Simulation summary

At the r2SCAN+rVV10 level, Zn-substituted BaTiO3 perovskite (1 Zn replacing Ti, 1 O vacancy, 8-f.u. cell) (lowest-energy configuration found, zero stress, space group Cm, pseudocubic axes with a ≤ b ≤ c) (remark: not checked against measurements; the cell is polar, so this may be a frozen ferroelectric's response; includes local shifts around the defects) shows an ionic contribution to the polarization based on formal charges of 13.4 μC/cm2. According to PBEsol, perovskite SrTiO3 with 1 Sr replaced by Na and 1 Ti by Nb in a supercell of 8 formula units (single SQS, zero stress, space group Cm, pseudocubic a ≤ b ≤ c) (remark: not checked against measurements; the cell is polar, so this may be a frozen ferroelectric's response; omits the quantum motion that keeps real SrTiO3 non-polar; includes local shifts around the defects) has an ionic contribution to the polarization based on formal charges of 15.9 μC/cm2. According to r2SCAN+rVV10, rutile TiO2 with 1 Ti replaced by In and 1 by V in a supercell of 16 formula units (most stable of the configurations tested, unstressed, monoclinic Cm, axes as in ideal rutile with a ≤ b) (remark: not checked against measurements; the cell is polar, so this may be a frozen ferroelectric's response; undoped rutile TiO2 comes out much too soft; includes local shifts around the defects) has an ionic contribution to the polarization based on formal charges of 13.7 μC/cm2. According to r2SCAN+rVV10, perovskite BaTiO3 where K substitutes for 1 Ba and Nb substitutes for 1 Ti, per 8 formula units (single SQS, zero stress, space group Cm, pseudocubic a ≤ b ≤ c) (remark: not checked against measurements; the cell is polar, so this may be a frozen ferroelectric's response; includes local shifts around the defects) has an ionic contribution to the polarization based on formal charges of 21.8 μC/cm2. According to LDA, perovskite BaTiO3 where K substitutes for 4 Ba and Nb substitutes for 4 Ti, per 8 formula units (Cc structure, single quasi-random supercell, no applied stress, pseudo-cubic axes a, b, c from shortest to longest) (remark: not checked against measurements; the cell is polar, so this may be a frozen ferroelectric's response; includes local shifts around the defects) has an ionic contribution to the polarization based on formal charges of 11.2 μC/cm2. According to LDA, perovskite BaTiO3 with 1 Ba replaced by Bi and 1 Ti by Sc in a supercell of 8 formula units (single quasirandom supercell, fully relaxed at zero pressure, R3m phase, pseudocubic lattice parameters a ≤ b ≤ c) (remark: not checked against measurements; the cell is polar, so this may be a frozen ferroelectric's response; includes local shifts around the defects) has an ionic contribution to the polarization based on formal charges of 26.0 μC/cm2. According to r2SCAN+rVV10, rock-salt MgO with 2 Ge for Mg and 2 Mg vacancies in 16 formula units (lowest arrangement found, stress-free, space group P4mm, pseudocubic axes a ≤ b ≤ c) (remark: not checked against measurements; functionals disagree on whether it's polar; the cell is polar, so this may be a frozen ferroelectric's response; includes local shifts around the defects) has an ionic contribution to the polarization based on formal charges of 1.8 μC/cm2. According to r2SCAN+rVV10, the 8-formula-unit perovskite SrZrO3 cell containing 1 Bi and 1 Na in place of Sr atoms (zero-stress geometry in P1, lowest-energy atomic arrangement found, axes chosen so that apc ≤ bpc ≤ cpc) (remark: not checked against measurements; functionals give different space groups; the cell is polar, so this may be a frozen ferroelectric's response; includes local shifts around the defects) has an ionic contribution to the polarization based on formal charges of 8.9 μC/cm2.